First-principles data

Crystal  Symmetry  Method  Result
Zn2Te3O7(TeO3)  Pnma  r2SCAN shifted to the HSE06 gap  na(589 nm) 2.19; refractive index along the b axis at 589 nm 2.22; refractive index nc at 589 nm 2.08
C14H12N4O2S  #2  r2SCAN+rVV10  H–O nearest-neighbor distance 0.99 angstrom; H–N nearest-neighbor distance 1.03 angstrom; C–H nearest-neighbor distance 1.08 angstrom; C–O nearest-neighbor distance 1.24 angstrom; C–N nearest-neighbor distance 1.30 angstrom; NN N–N separation 1.36 angstrom
Tl2USnTe4  P2/m  r2SCAN+rVV10  formation enthalpy -0.59 eV atom⁻¹
Li3HoSb2  P-3m1  r²SCAN  EFG tensor eigenvalue Vzz for Sb 0.53 ×10²¹ V/m²; Sb quadrupolar asymmetry parameter ηQ 0.00; modulus of the antimony nuclear quadrupole coupling e²Qq/h 6.98 MHz; highest NQR transition frequency for Sb 2.09 MHz
OsSe2Br12  #12  r2SCAN+rVV10  elastic stiffness constant C11 26.8 GPa; elastic stiffness constant C12 6.9 GPa; elastic stiffness constant C13 8.1 GPa; elastic stiffness constant C22 25.6 GPa; elastic stiffness constant C23 6.6 GPa; elastic stiffness constant C33 18.9 GPa
Ca4RhPd3  #123  r²SCAN  average Ca Bader charge 1.31 e; average Rh Bader charge -1.44 e; average Pd Bader charge -1.27 e
Ti2P  #189  r²SCAN  CIE L* 81; a* 1; yellowness (b*) 15; C* (CIELAB color) 15
NiPdPtSn  #129  r²SCAN  per-atom electron population of the occupied Sn(5s) states 1.4; tin 5s band centre (filled states only, Fermi level at zero) -8.59 eV; per-atom electron population of the occupied Sn(5p) states 2.7; tin 5p band centre (filled states only, Fermi level at zero) -4.55 eV
La2PdAg  #11  r²SCAN  bulk elastic modulus 58 GPa
Sc3PtCu2  #164  r²SCAN  average Sc Bader charge 1.57 e; average Pt Bader charge -2.29 e; average Cu Bader charge -1.21 e
LaPdAlN  #129  r²SCAN  La 5d projected DOS at the Fermi level (states/eV per La atom) 0.41; La 4f projected DOS at the Fermi level (states/eV per La atom) 0.072; Pd 4d projected DOS at the Fermi level (states/eV per Pd atom) 0.18; Al 3p projected DOS at the Fermi level (states/eV per Al atom) 0.31; N 2p projected DOS at the Fermi level (states/eV per N atom) 0.14
Ba2IrIn6  P-3m1  r²SCAN  formation enthalpy -0.45 eV atom⁻¹
ZrPdIn  #194  r²SCAN  per-atom electron population of the occupied In(5p) states 2.3; indium 5p band centre (filled states only, Fermi level at zero) -2.88 eV
C18H24N4O8S2  #2  r2SCAN+rVV10  average C Bader charge 0.18 e; average H Bader charge 0.27 e; average O Bader charge -1.38 e; average N Bader charge -1.36 e; average S Bader charge 3.39 e
SrLa2MgRh  #123  r²SCAN  product of resistivity and electron mean free path along the least favourable axis 36.0 ×10⁻¹⁶ Ω m²
La3GdO4Br4  P4mm  r²SCAN  mean local plus induced spin moment per Gd atom 7 μ_B